Simulation summary

monoclinic ZrO2 (space group P21/c), As on O's site, charge +2, spin 1/2, on the O site with 3 Zr at a mean 2.09 Å, about C1 symmetry, nucleus: Zr with 6 O at 2.05 to 2.21 Å and 1 As at 2.58 Å, 2.58 Å from the atom with the most spin / DFT-HSE06 (remark: this charge is never the stable one; the isotropic part is numerically unsure by about 3 MHz; the isotropic part lacks core polarization) / ⁹¹Zr principal hyperfine coupling constant of smallest magnitude -0.22 MHz / ⁹¹Zr hyperfine interaction tensor eigenvalue of second-largest magnitude -2.29 MHz / A(⁹¹Zr) principal value (largest in magnitude) -18.0 MHz
alpha-quartz SiO2 (space group P3_221, No. 154), (v(O) + Zr(Si)) complex, charge -1, spin 1/2, about C1 symmetry, nucleus: O with 2 Si at 1.60 to 1.68 Å, 3.91 Å from the atom with the most spin / DFT-HSE06 / spin-up minus spin-down p occupation in the atom's PAW sphere 0.006 electrons